First-principles data

Q: What does MS2 give for monoclinic CuF8In2Li (C2/m, No. 12) (remark: doubtful: it includes the strain energy of another functional's geometry)?
A: The energy of mixing ΔE_mix (reference states: CuInF4 and LiInF4, both in space group C2/m) is 12.52 meV atom⁻¹.